DFT results

Within a mean-field microkinetic model on r²SCAN+rVV10//rev-vdW-DF2 (worse than guessing on published processes), thermal ALD of Ir on Ir(111) from IrH(CO)4, then N2H4 (doses: 10 Pa for 2 s then 100 Pa for 10 s, with 5 s purges) (remark: this model missed its lab check; the model has no sink for the precursor's carbon, so any that stays limits growth; unlimited, CVD-like growth from an endless supply of gas) is found to have a net areal density of Ir atoms added per cycle at 400 °C of 120000 atoms/nm².